First-principles data

With PET-OMAD-S (machine-learned potential), we obtain for Cd₅HgS₄Se₂ [P-3m1] (remark: without LO-TO splitting) a top zone-centre optical mode of 244 cm-1.
With DFT-PBEsol, we obtain for In₃GaN₄ [P-43m] (remark: without LO-TO splitting) a top zone-centre optical mode of 597 cm-1.
Calculations on ZnSiO₃ (zinc metasilicate) [Amm2] with DFT-PBEsol (remark: without LO-TO splitting) yield a top zone-centre optical mode of 980 cm-1.
With hybrid DFT (HSE06), we obtain for ScZrZnCd [I4/mmm] (remark: without LO-TO splitting) a top zone-centre optical mode of 246 cm-1.
With DFT (r2SCAN), we obtain for Rb₂PtF₆ (rubidium hexafluoroplatinate(IV)) [Fm-3m] (remark: without LO-TO splitting) a top zone-centre optical mode of 586 cm-1.
Calculations on La₃Au [P4/mmm] with PET-OMat-S (machine-learned potential) (remark: without LO-TO splitting) yield a top zone-centre optical mode of 93 cm-1.
With r2SCAN+D3(BJ), we obtain for ZrHf₂S₃Se₃ [P3m1] (remark: without LO-TO splitting) a top zone-centre optical mode of 331 cm-1.
Calculations on Ti₂TaAl [Fm-3m] with MACE-MPA-0 (machine-learned potential) (remark: without LO-TO splitting) yield a top zone-centre optical mode of 319 cm-1.
With PET-OMat-S+D3(BJ) (machine-learned potential), we obtain for Hf₃Zr₂S₆Se₄ [P3m1] (pressurized to 1 GPa) (remark: without LO-TO splitting) a top zone-centre optical mode of 344 cm-1.
With DFT (r2SCAN), we obtain for Pt3Mg [Pm-3m] (remark: without LO-TO splitting) a top zone-centre optical mode of 273 cm-1.
With hybrid DFT (HSE06), we obtain for CaCuGe [P4/nmm] (remark: without LO-TO splitting) a top zone-centre optical mode of 213 cm-1.
Calculations on In2SiS [R-3m] with HSE03 (remark: without LO-TO splitting) yield a top zone-centre optical mode of 248 cm-1.